When MnCo5 in Cmmm is calculated with r2SCAN+SOC, the magnetic anisotropy constant K is 0.12 MJ/m³, the magnetocrystalline anisotropy (MCA) is 0.0086 meV per magnetic atom, the anisotropy field B_a is 0.14 T, the hardness parameter κ is 0.18 and the theoretical maximum energy product is 227 kJ/m³.
We ran r2SCAN on ZnInGaSe2S2 in C2 and found that its rms displacement of Ga along the a axis at 298 K is 0.107 Å, its root-mean-square displacement of gallium atoms along b at 298 K is 0.096 Å, its u_rms of Ga along c at 298 K is 0.110 Å, its rms displacement of Se along the a axis at 298 K is 0.108 Å, its root-mean-square displacement of selenium atoms along b at 298 K is 0.106 Å and its u_rms of Se along c at 298 K is 0.106 Å.
When the point defect S_O in K3VO3S in P2_1/m (2e site at (0.69, 0.25, 0.52), most favorable growth conditions for the defect) is calculated with r2SCAN with HSE06 band edges (remark: further charges may be stable), the defect formation energy at the valence band maximum (q = +2) is -0.64 eV, the defect formation energy at the valence band maximum (q = +1) is -0.43 eV and the defect formation energy at the valence band maximum (q = 0) is 0.38 eV.
When electron carriers in Ba3SrTa2O9 in P6_3/mmc is calculated with HSE06+SOC, the maximum S²σ/τ at 300 K is 16 ×10¹⁰ W/(m K² s), the maximum S²σ/τ at 600 K is 28 ×10¹⁰ W/(m K² s) and the maximum S²σ/τ at 900 K is 35 ×10¹⁰ W/(m K² s).
We ran r2SCAN on Mg2ZnGa in P4/mmm and found that its universal anisotropy index A^U is 12.
When CaLaO(BO3) in Pnma (absolute temperature 300 K) is calculated with r2SCAN, the κ_lat (a axis) is 1.3 W/m-K, the lattice thermal conductivity along the b axis is 2.7 W/m-K and the κ_L,c is 1.6 W/m-K.
We ran r2SCAN+rVV10 on the Zn(0001)/TiO2-ended BaTiO3(001) interface (remark: this method failed a lab check: a work of adhesion's change between two substrates) and found that its contact angle is 86 deg.
We ran r2SCAN on TiPd2Pt in Amm2 and found that its V_zz at the Pt nucleus is 13.3 ×10²¹ V/m² and its (V_xx − V_yy)/V_zz at the Pt site is 0.19.
We ran r2SCAN+SOC on V3Mo2Pd in P4/mmm and found that its magnetic anisotropy constant K is -0.16 MJ/m³ and its magnetocrystalline anisotropy (MCA) is -0.043 meV per magnetic atom.
We ran r2SCAN+SOC on CuMnGaSe3 in Cm and found that its μ_orb of Mn (spins ∥ [0.78 −0.07 1]) is 0.015 Bohr magnetons and its μ_orb of Mn (spins ∥ [−0.07 0 1]) is 0.011 Bohr magnetons.
When FeAl5 in Pmma is calculated with r2SCAN, the Néel temperature is 162 K, the Weiss constant θ is 15 K and the lowest spin-wave speed c_min is 46 km/s.
When a nearest-neighbor Mg_Al–Sr_La pair in rhombohedral LaAlO3 in R-3c is calculated with HSE06 (remark: the host may rearrange around Mg_Al–Sr_La(+2); a level of Mg_Al–Sr_La may be missing), the pair binding energy (isolated defects minus complex) for E_F at the VBM is 0.33 eV.
When the point defect F_Se in ScInSe2 in R3m (position 3a, x/a = 0, y/b = 0, z/c = 0.4) is calculated with HSE06, the (+/−) level relative to the valence band maximum is 0.17 eV and the (+/−) level's depth below the conduction band minimum is 0.23 eV.
We ran r2SCAN on Ti6AuAl5 in P2/m and found that its V_zz at the Au nucleus is -27.8 ×10²¹ V/m², its (V_xx − V_yy)/V_zz at the Au site is 0.02, its absolute value of the nuclear quadrupole coupling constant of gold is 368 MHz and its maximum gold nuclear quadrupole resonance (NQR) frequency is 184 MHz.
We ran r2SCAN+SOC on electron carriers in Mg4TeSe2S in P-4m2 and found that its maximum S²σ/τ at 300 K is 2.4 ×10¹⁰ W/(m K² s).
We ran r2SCAN+SOC on Co2NiAlC in P4/mmm and found that its Co orbital moment for magnetization along the c axis is 0.027 Bohr magnetons and its orbital moment per Co atom (M ∥ a) is 0.033 Bohr magnetons.
We ran r2SCAN on Mg8Cu2Au in C2/m and found that its V_zz at the Au nucleus is -7.70 ×10²¹ V/m² and its (V_xx − V_yy)/V_zz at the Au site is 0.85.
We ran r2SCAN with HSE06 band edges on the point defect O_i in CaBi2O4 in C2/c (at the allowed chemical potentials that minimize its formation energy) and found that its defect formation energy at the valence band maximum (q = +1) is 0.55 eV.
We ran r2SCAN+rVV10 on CdGa4Sb4Se in R3m and found that its Cd RMS displacement per axis at 0 K is 0.047 Å, its Ga RMS displacement per axis at 0 K is 0.046 Å, its Sb RMS displacement per axis at 0 K is 0.039 Å and its Se RMS displacement per axis at 0 K is 0.045 Å.
We ran r2SCAN with HSE06 band edges on the point defect Cu_i in Cu2HgO4 in I4_1/a (in equilibrium with the competing phases the host would decompose into) (remark: further charges may be stable) and found that its defect formation energy at the valence band maximum (q = +2) is -0.17 eV and its defect formation energy at the valence band maximum (q = +1) is 0.73 eV.
When LaY2Al in Immm is calculated with r2SCAN, the N(E_F) is 1.01 per eV per atom and the bare linear specific-heat coefficient γ_b is 9.48 mJ/(mol K²).
When RbFeMo2O8 in P-3m1 is calculated with LDA, the volume is 15 A^3/atom.
When Ti3Mn2In in P4/mmm is calculated with r2SCAN, the hull distance is 46 meV per atom.
When ScPdPt in Cmcm is calculated with r2SCAN, the V_zz at the Pt nucleus is -26.8 ×10²¹ V/m² and the (V_xx − V_yy)/V_zz at the Pt site is 0.52.
We ran r2SCAN with HSE06 band edges on Ca/InAlAs2(110) (remark: this method failed a lab check: a barrier's change between two contacts on one III–V crystal; this method failed a lab check: a barrier's change between two nitrides or other such compounds on Si or Ge) and found that its Φ_Bn is 0.13 eV.
We ran r2SCAN+rVV10 with HSE06 band edges on the SnSb2Te4(0001)/monoclinic BiVO4(010) interface (remark: this method missed its lab check) and found that its conduction band offset (SnSb2Te4 relative to BiVO4) is -0.19 eV.
We ran r2SCAN on Hf2CuAu3 in P4mm and found that its hull distance is 42 meV per atom, its E_coh is 4.96 eV/atom, its N(E_F) is 0.29 per eV per atom, its bare linear specific-heat coefficient γ_b is 4.08 mJ/(mol K²) and its calculated density is 15.93 g/cm³.
We ran HSE06 on the point defect P_O in a-W0.25O0.75 (remark: this method failed its lab check; a learned potential made the glass; the carrier often lies away from the defect) and found that its standard deviation of the (+1/0) trap level above E_V among sites is 0.19 eV.
When the point defect Mn_Zn in ZnWN2 in P6_3/mmc (in equilibrium with the competing phases the host would decompose into) is calculated with r2SCAN with HSE06 band edges (remark: Its formation energy is below zero at every Fermi level, so either the crystal takes up this defect in bulk, or a competing phase that would limit it isn't listed), the defect formation energy E^f for a mid-gap Fermi level is -0.11 eV.
We ran HSE06+SOC on electron carriers in MgTi2O2(PO4)2 in P2_1/c (remark: The electrons are so heavy that they may hop rather than move in bands, which the calculation assumes) and found that its maximum S²σ/τ at 300 K is 6.6 ×10¹⁰ W/(m K² s), its maximum S²σ/τ at 600 K is 8.5 ×10¹⁰ W/(m K² s) and its maximum S²σ/τ at 900 K is 9.0 ×10¹⁰ W/(m K² s).
When Pd6PtBi2 in C2/m is calculated with r2SCAN, the V_zz at the Pt nucleus is -12.0 ×10²¹ V/m² and the (V_xx − V_yy)/V_zz at the Pt site is 0.01.
We ran r2SCAN+SOC on MnCo4Ga3 in R-3m and found that its Mn orbital moment for magnetization along the c axis is 0.013 Bohr magnetons and its orbital moment per Mn atom (M ∥ a) is 0.017 Bohr magnetons.